Computed values

formula	symmetry	theory	formation energy [eV per atom]	lab value
wurtzite ZnSe	P63mc	DFT (LDA)	-0.68	ZnSe (F-43m): formation enthalpy -163 kJ/mol, or -0.8447 eV/atom (298 K)